DFT results

With MS-PBEl, we obtain for orthorhombic PdRu₃Zr₂Si₃ in Amm2, orthorhombic (remark: doubtful: it includes the strain energy of another functional's geometry) a ΔH_f of -0.75 eV atom⁻¹.
Calculations on tetragonal Ga₂Ru₄ScHf₅ in I4/mmm, tetragonal with PET-OMat-S (machine-learned potential) yield a ΔH_f of -0.61 eV atom⁻¹.
With HSE06, we obtain for monoclinic LaPbO₂F in P2₁/m, monoclinic a ΔH_f of -2.78 eV atom⁻¹.
Calculations on monoclinic PbCdSe₂ in C2/m, monoclinic with mBEEF (remark: doubtful: it includes the strain energy of another functional's geometry) yield a ΔH_f of -0.49 eV atom⁻¹.
Calculations on hexagonal ZnCaGe in P6₃/mmc, hexagonal with LDA yield a ΔH_f of -0.58 eV atom⁻¹.
Calculations on monoclinic Sr₄TeSI₂ in P2/m, monoclinic with optB88-vdW yield a ΔH_f of -1.73 eV atom⁻¹.
With BLYP, we obtain for monoclinic AuK₅Br₄ in C2/m, monoclinic (remark: doubtful: it includes the strain energy of another functional's geometry) a ΔH_f of -1.63 eV atom⁻¹.
Calculations on monoclinic LuYSi₂O₇ in C2, monoclinic with SevenNet-l3i5 (machine-learned potential) yield a ΔH_f of -3.25 eV atom⁻¹.